compound & theory & remark & result \\
\hline
elementary step cyclo[C(CHC)CHCCHCHCH]* + O* -> cyclo[C(CHC)CCCHCHCH]* + OH* on the Ru(101̄1) surface & harmonic transition-state theory on rev-vdW-DF2 & this method missed its lab check on barriers; the barrier may be too low, as DFT didn't follow the whole path & log10 of the forward rate constant in s⁻¹ (200 °C, per site at unit coverages) -3.7; log10 of the forward rate constant in s⁻¹ (300 °C, per site at unit coverages) -0.8; log10 of the forward rate constant in s⁻¹ (400 °C, per site at unit coverages) 1.3; log10 of the backward rate constant in s⁻¹ (300 °C, per site at unit coverages) 2.4 \\
MoF_ads → Mo_ads + F_ads on the (321) surface of molybdenum & harmonic transition-state theory on RPBE//rev-vdW-DF2 & - & log10 of the forward rate constant in s⁻¹ (200 °C) 7.8; log10 of the forward rate constant in s⁻¹ (300 °C) 8.6; log10 of the forward rate constant in s⁻¹ (400 °C) 9.2; log10 of the backward rate constant in s⁻¹ (300 °C, per site at unit coverages) 8.2 \\
the reaction HCHO* → HCO* + H* on Ir(211) & harmonic transition-state theory on RPBE//rev-vdW-DF2 & - & log10 of the forward rate constant in s⁻¹ (200 °C) 11.8; log10 of the forward rate constant in s⁻¹ (300 °C) 12.0; log10 of the forward rate constant in s⁻¹ (400 °C) 12.2; log10 of the backward rate constant in s⁻¹ (300 °C, per site at unit coverages) 5.3; log10 of the reaction probability per collision from the gas (300 °C) 0.0 \\